Calculated properties

crystal, space group, case, functional, result
SnIn2Rh2, -, "thin film exposing the (10-10) face, film thickness ~8 Å, plane indexed on the ordered lattice, Ga replacing the outermost In atoms", HSEsol+SOC, DOS near EF (about ±0.2 eV) 0.357 states/eV per atom
PdPt4Ti5, P4/mmm, "neutral antisite Pd on the Pt sublattice (site 1 of 2), 40-atom host supercell, chemical potentials taken from the elemental phases", DFT-r2SCAN, defect formation energy 0.82 eV